{"formula": "Ti_5 cluster on monolayer MoTe₂", "case": "lowest-energy structure found, unreacted with the surface", "xc": "DFT (PBEsol)", "remark": "the same calculation in r2SCAN+rVV10 missed its lab check; rests on an intact structure that is metastable against reacting with the surface", "dissociation energy for loss of one atom as an isolated adatom [eV]": 2.47}
{"formula": "Sn_6 on Si(111):CH₃, one CH₃ per outermost Si atom", "case": "lowest-energy structure found, unreacted with the surface", "xc": "r²SCAN+rVV10", "remark": "this method missed its lab check; may include a change of the surface itself", "dissociation energy for loss of one atom as an isolated adatom [eV]": 3.26}